Formula; Space group; System; Method; Remark; Result
Na2HSI; P2_1/m, no. 11; -; r²SCAN; -; "unit-cell edge length a 7.150 Å; unit-cell edge length b 4.505 Å; length of lattice vector c 7.836 Å"
K2MgSnTe4; I-42m; -; LDA; -; electron band mass 0.29 m0
YRuAl11; P-1, no. 2; V_Al (q = 0) (next to 8 Al and 2 Ru), 26 atoms/cell; HISS; -; N(E) within ~0.4 eV of E_F 0.317 states/eV per atom
BaZn3Al4; P4/mmm, no. 123; Sn_Al, sublattice concentration 1/16; HSE06; -; N(E) within ~0.4 eV of E_F 0.290 states/eV per atom
Hf3TiS2Se6; C2/m; neutral S vacancy, 36-atom cell, from the pure elements; PET-OMat-S+D3(BJ) (machine-learned potential); -; formation enthalpy 3.26 eV
PbSnTe2; -; (11-20) film, t_film ≈ 9 Å, surface ∥ parent {110}_cubic; rev-vdW-DF2; -; E_vac − E_VBM 4.57 eV
Mg4RhAg; P4/mmm; -; PBEsol; -; N(E) within ~0.4 eV of E_F 0.301 states/eV per atom
ScTi2Ga4; I4/mmm; -; r²SCAN; -; N(E) within ~0.4 eV of E_F 0.730 states/eV per atom
AgNiO2; C2/c; (001) surface, 9.9 Å film; HSE06; doubtful; electron affinity (EA) 4.69 eV
Rh3InPbS2; R-3m, no. 166; V_S (q = 0), 28-site supercell, all Δμ = 0 relative to the elemental phases; PBEsol; -; formation enthalpy 2.75 eV
Fr2MgF4; I4/mmm, no. 139; (100) facet, 8.4 Å thick film; PBEsol; -; E_vac − E_VBM 5.93 eV
ScAuAg; P4/nmm; -; PET-OMat-S (machine-learned potential); -; average volume per atom 18.9 Å³/atom